compound & case & theory & remark & initial-state O 1s binding-energy shift (relative to its element's mean in the defect-free film) [eV] & initial-state O 1s binding-energy shift (relative to the same atom without the defect) [eV] \\
\hline
amorphous In-Ga-Zn oxide (In:Ga:Zn = 1:1:4) & O atom (bonded to 1 Ga and 3 Zn; 3.70 Å from the defect) at interstitial H (charge -1; as a hydroxyl; nearest metals Ga at 2.4 Å, Zn at 2.5 Å, Zn at 2.6 Å, Ga at 2.8 Å and Ga at 3.0 Å) & r²SCAN & not checked against measurements; a learned potential made the glass; it may ionize in a larger cell; metals trap two of the electrons, and in HSE06 such forms are almost never as stable as charge +1; without the cell's charged background, about 0.2 eV higher per unit of positive charge; with the core hole its sign may differ & 0.08 & -0.18 \\
amorphous InGaZnO4 & O atom (bonded to 2 In, 1 Ga and 1 Zn; to 2 In and 1 Ga without the defect; 3.04 Å from the defect) at interstitial H (charge -1; as a hydroxyl; nearest metals Ga at 2.5 Å, Ga at 2.5 Å, Zn at 2.6 Å, Zn at 3.0 Å and In at 3.3 Å) & r²SCAN & not checked against measurements; a learned potential made the glass; it may ionize in a larger cell; metals trap two of the electrons, and in HSE06 such forms are almost never as stable as charge +1; includes a lasting rearrangement of the glass; without the cell's charged background, about 0.2 eV higher per unit of positive charge; with the core hole its sign may differ & 0.05 & 0.41 \\
amorphous InZnO_x (In/Zn = 1/5) & O atom (bonded to 1 In and 3 Zn; 3.90 Å from the defect) at an O vacancy (charge +2; the missing O was bonded to 3 In; nearest metals In at 2.1 Å, In at 2.3 Å, In at 2.9 Å, Zn at 2.9 Å and Zn at 3.1 Å) & r²SCAN & not checked against measurements; a learned potential made the glass; includes a lasting rearrangement of the glass; without the cell's charged background, about 0.2 eV higher per unit of positive charge; with the core hole its sign may differ & -0.17 & -0.35 \\
amorphous Ga-Zn oxide (Ga:Zn = 2:1) & O atom (bonded to 2 Ga and 1 Zn; 3.72 Å from the defect) at an O vacancy holding two H (charge 0; as two H on metals; the missing O was bonded to 3 Ga; nearest metals Ga at 1.9 Å, Ga at 2.0 Å, Ga at 2.4 Å, Ga at 3.3 Å and Ga at 3.4 Å) & r²SCAN & not checked against measurements; a learned potential made the glass; with the core hole its sign may differ & 0.53 & 0.10 \\
amorphous In-Ga-Zn oxide (In:Ga:Zn = 4:2:3) & O atom (of a hydroxyl; neighbours Zn at 2.12 Å (which has 4 O), In at 2.22 Å (6 O), In at 2.38 Å (4 O); H at 0.975 Å; 0.98 Å from the defect) at interstitial H (charge -1; as a hydroxyl; nearest metals Zn at 2.7 Å, Ga at 2.7 Å, Zn at 2.7 Å, In at 2.8 Å and In at 3.0 Å) & r²SCAN & not checked against measurements; a learned potential made the glass; metals trap two of the electrons, and in HSE06 such forms are almost never as stable as charge +1; includes a lasting rearrangement of the glass; without the cell's charged background, about 0.2 eV higher per unit of positive charge; with the core hole its sign may differ & 0.30 & 0.39 \\
amorphous In-Ga-Zn oxide (In:Ga:Zn = 3:1:2) & O atom (bonded to 3 In and 1 Ga; 2.73 Å from the defect) at interstitial H (charge -1; as H on metal; nearest metals In at 1.8 Å, Ga at 2.2 Å, Zn at 2.3 Å, In at 3.1 Å and In at 3.3 Å) & r²SCAN & not checked against measurements; a learned potential made the glass; usually not the lowest form at this charge; without the cell's charged background, about 0.2 eV higher per unit of positive charge; with the core hole its sign may differ & 0.51 & 0.13 \\
amorphous In-Ga-Zn-O (In:Ga:Zn = 5:1:6) & O atom (bonded to 3 In and 1 Ga; 3.42 Å from the defect) at an O vacancy (charge +2; the missing O was bonded to 2 In and 2 Zn; nearest metals Zn at 1.9 Å, In at 2.2 Å, In at 2.3 Å, Zn at 2.6 Å and Ga at 3.2 Å) & r²SCAN & not checked against measurements; a learned potential made the glass; without the cell's charged background, about 0.2 eV higher per unit of positive charge; with the core hole its sign may differ & 0.34 & 0.04 \\
amorphous In-Ga-Zn-O (In:Ga:Zn = 2:1:1) & O atom (bonded to 1 In, 1 Ga and 1 Zn; 2.74 Å from the defect) at an O vacancy holding one H (charge +1; as H on metal; the missing O was bonded to 1 In and 2 Ga; nearest metals In at 1.9 Å, Ga at 2.4 Å, Ga at 2.7 Å, Zn at 3.2 Å and Zn at 3.3 Å) & r²SCAN & not checked against measurements; a learned potential made the glass; without the cell's charged background, about 0.2 eV higher per unit of positive charge; with the core hole its sign may differ & 0.11 & 0.10 \\
amorphous InGaO_x (In/Ga = 1/2) & O atom (bonded to 1 In and 2 Ga; 2.92 Å from the defect) at an O vacancy holding one H (charge -1; as H on metal; the missing O was bonded to 1 In and 3 Ga; nearest metals In at 2.0 Å, Ga at 2.1 Å, Ga at 2.2 Å, Ga at 2.4 Å and Ga at 3.2 Å) & r²SCAN & not checked against measurements; a learned potential made the glass; metals trap two of the electrons, and in HSE06 such forms are almost never as stable as charge +1; without the cell's charged background, about 0.2 eV higher per unit of positive charge; with the core hole its sign may differ & 0.12 & 0.03 \\
amorphous GaZnO_x (Ga/Zn = 1/1) & O atom (bonded to 2 Ga and 1 Zn; 3.77 Å from the defect) at an O vacancy (charge +2; the missing O was bonded to 1 Ga and 3 Zn; nearest metals Ga at 2.1 Å, Zn at 2.2 Å, Zn at 2.2 Å, Zn at 2.2 Å and Ga at 3.0 Å) & r²SCAN & not checked against measurements; a learned potential made the glass; includes a lasting rearrangement of the glass; without the cell's charged background, about 0.2 eV higher per unit of positive charge; with the core hole its sign may differ & -0.25 & 0.02 \\
amorphous InGaO_x (In/Ga = 2/1) & O atom (bonded to 2 In and 1 Ga; to 3 In and 1 Ga without the defect; 2.78 Å from the defect) at an O vacancy holding one H (charge -1; as H on metal; the missing O was bonded to 3 In and 1 Ga; nearest metals In at 1.7 Å, Ga at 2.2 Å, In at 2.2 Å, Ga at 2.5 Å and Ga at 3.5 Å) & r²SCAN & not checked against measurements; a learned potential made the glass; metals trap two of the electrons, and in HSE06 such forms are almost never as stable as charge +1; without the cell's charged background, about 0.2 eV higher per unit of positive charge; with the core hole its sign may differ & 0.03 & -0.36 \\
amorphous GaZnO_x (Ga/Zn = 1/2) & O atom (bonded to 1 Ga and 2 Zn; to 1 Ga and 3 Zn without the defect; 3.98 Å from the defect) at interstitial H (charge +1; as a hydroxyl; nearest metals Zn at 2.5 Å, Zn at 2.7 Å, Zn at 2.8 Å, Ga at 2.8 Å and Ga at 3.1 Å) & r²SCAN & not checked against measurements; a learned potential made the glass; includes a lasting rearrangement of the glass; without the cell's charged background, about 0.2 eV higher per unit of positive charge; with the core hole its sign may differ & 0.30 & -0.05 \\
amorphous InZnO_x (In/Zn = 2/1) & O atom (bonded to 3 In and 1 Zn; 2.73 Å from the defect) at an O vacancy (charge +2; the missing O was bonded to 3 In; nearest metals In at 2.1 Å, In at 2.6 Å, In at 3.4 Å, In at 3.5 Å and In at 3.5 Å) & r²SCAN & not checked against measurements; a learned potential made the glass; without the cell's charged background, about 0.2 eV higher per unit of positive charge; with the core hole its sign may differ & 0.70 & 0.27 \\
amorphous In-Ga-Zn-O (In:Ga:Zn = 2:1:2) & O atom (bonded to 1 In, 2 Ga and 1 Zn; to 1 In and 2 Ga without the defect; 2.94 Å from the defect) at an O vacancy holding one H (charge +1; as H on metal; the missing O was bonded to 1 In and 2 Ga; nearest metals Ga at 2.1 Å, Ga at 2.4 Å, In at 2.7 Å, Zn at 3.2 Å and Zn at 3.2 Å) & r²SCAN & not checked against measurements; a learned potential made the glass; without the cell's charged background, about 0.2 eV higher per unit of positive charge; with the core hole its sign may differ & 0.20 & 0.09 \\
amorphous In2O3 & O atom (bonded to 3 In; 2.29 Å from the defect) at interstitial H (charge +1; as a hydroxyl; nearest metals In at 2.5 Å, In at 2.6 Å, In at 2.7 Å, In at 2.8 Å and In at 3.0 Å) & r²SCAN & not checked against measurements; a learned potential made the glass; without the cell's charged background, about 0.2 eV higher per unit of positive charge; with the core hole its sign may differ & -0.26 & -0.15 \\
amorphous In-Ga-Zn-O (In:Ga:Zn = 4:1:1) & O atom (bonded to 1 In, 1 Ga and 2 Zn; 3.58 Å from the defect) at an O vacancy (charge 0; the missing O was bonded to 3 In and 1 Zn; nearest metals In at 1.9 Å, In at 2.0 Å, In at 2.4 Å, Zn at 2.7 Å and Ga at 3.6 Å) & r²SCAN & not checked against measurements; a learned potential made the glass; it may ionize in a larger cell; with the core hole its sign may differ & -0.03 & 0.02 \\
amorphous In-Ga-Zn-O (In:Ga:Zn = 1:2:1) & O atom (bonded to 3 In and 1 Ga; 2.85 Å from the defect) at an O vacancy (charge +2; the missing O was bonded to 1 In, 2 Ga and 1 Zn; nearest metals Ga at 2.4 Å, Zn at 2.5 Å, In at 2.5 Å, Ga at 2.8 Å and Ga at 3.6 Å) & r²SCAN & not checked against measurements; a learned potential made the glass; without the cell's charged background, about 0.2 eV higher per unit of positive charge; with the core hole its sign may differ & 0.33 & 0.15 \\
Ga2O3 in the amorphous state & O atom (bonded to 4 Ga; 2.92 Å from the defect) at interstitial H (charge -1; as H on metal; nearest metals Ga at 1.5 Å, Ga at 2.9 Å, Ga at 2.9 Å, Ga at 3.0 Å and Ga at 3.0 Å) & r²SCAN & not checked against measurements; a learned potential made the glass; usually not the lowest form at this charge; includes a lasting rearrangement of the glass; without the cell's charged background, about 0.2 eV higher per unit of positive charge; with the core hole its sign may differ & 0.44 & 0.03 \\
amorphous InGaO_x (In/Ga = 1/5) & O atom (bonded to 1 In and 2 Ga; 3.37 Å from the defect) at an O vacancy (charge +2; the missing O was bonded to 1 In and 2 Ga; nearest metals Ga at 2.0 Å, In at 2.4 Å, Ga at 2.5 Å, Ga at 3.4 Å and Ga at 3.7 Å) & r²SCAN & not checked against measurements; a learned potential made the glass; the structure isn't a minimum in HSE06; includes a lasting rearrangement of the glass; without the cell's charged background, about 0.2 eV higher per unit of positive charge; with the core hole its sign may differ & 0.87 & 0.27 \\
amorphous In-Ga-Zn oxide (In:Ga:Zn = 10:1:1) & O atom (bonded to 3 In; 2.86 Å from the defect) at an O vacancy holding one H (charge -1; as H on metal; the missing O was bonded to 3 In; nearest metals In at 2.1 Å, In at 2.2 Å, In at 2.4 Å, Ga at 2.9 Å and In at 3.5 Å) & r²SCAN & not checked against measurements; a learned potential made the glass; it may ionize in a larger cell; metals trap two of the electrons, and in HSE06 such forms are almost never as stable as charge +1; includes a lasting rearrangement of the glass; without the cell's charged background, about 0.2 eV higher per unit of positive charge; with the core hole its sign may differ & -0.45 & 0.40 \\
amorphous InGaO_x (In/Ga = 3/1) & O atom (of a hydroxyl; neighbours In at 2.08 Å (which has 6 O), In at 2.17 Å (6 O), In at 2.18 Å (6 O); H at 1.058 Å; 1.06 Å from the defect) at interstitial H (charge -1; as a hydroxyl; nearest metals Ga at 2.5 Å, Ga at 2.5 Å, In at 2.5 Å, In at 2.6 Å and In at 2.7 Å) & r²SCAN & not checked against measurements; a learned potential made the glass; metals trap two of the electrons, and in HSE06 such forms are almost never as stable as charge +1; without the cell's charged background, about 0.2 eV higher per unit of positive charge; with the core hole its sign may differ & 0.35 & 0.36 \\
amorphous In-Ga-Zn oxide (In:Ga:Zn = 2:2:1) & O atom (bonded to 2 In and 2 Ga; 2.93 Å from the defect) at interstitial H (charge -1; as H on metal; nearest metals Ga at 1.5 Å, Ga at 2.5 Å, In at 2.6 Å, In at 3.0 Å and In at 3.1 Å) & r²SCAN & not checked against measurements; a learned potential made the glass; usually not the lowest form at this charge; includes a lasting rearrangement of the glass; without the cell's charged background, about 0.2 eV higher per unit of positive charge; with the core hole its sign may differ & 0.35 & 0.06 \\
amorphous InZnO_x (In/Zn = 1/3) & O atom (bonded to 2 In and 2 Zn; 3.47 Å from the defect) at an O vacancy (charge 0; the missing O was bonded to 2 In and 2 Zn; nearest metals Zn at 1.6 Å, Zn at 1.8 Å, In at 1.9 Å, In at 2.8 Å and Zn at 2.9 Å) & r²SCAN & not checked against measurements; a learned potential made the glass; with the core hole its sign may differ & 0.39 & -0.10 \\
amorphous In-Ga-Zn-O (In:Ga:Zn = 1:3:2) & O atom (bonded to 2 In and 2 Ga; 2.89 Å from the defect) at an O vacancy holding one H (charge -1; as H on metal; the missing O was bonded to 1 In, 1 Ga and 2 Zn; nearest metals Zn at 1.4 Å, Ga at 1.6 Å, Zn at 2.3 Å, In at 2.4 Å and Ga at 3.4 Å) & r²SCAN & not checked against measurements; a learned potential made the glass; it may ionize in a larger cell; metals trap two of the electrons, and in HSE06 such forms are almost never as stable as charge +1; without the cell's charged background, about 0.2 eV higher per unit of positive charge; with the core hole its sign may differ & 0.40 & -0.07 \\
amorphous In-Ga-Zn oxide (In:Ga:Zn = 3:1:1) & O atom (bonded to 1 In and 2 Ga; 3.60 Å from the defect) at interstitial H (charge -1; as a hydroxyl; nearest metals In at 2.7 Å, In at 2.7 Å, In at 3.0 Å, In at 3.3 Å and In at 3.5 Å) & r²SCAN & not checked against measurements; a learned potential made the glass; it may ionize in a larger cell; metals trap two of the electrons, and in HSE06 such forms are almost never as stable as charge +1; without the cell's charged background, about 0.2 eV higher per unit of positive charge; with the core hole its sign may differ & 0.07 & 0.02 \\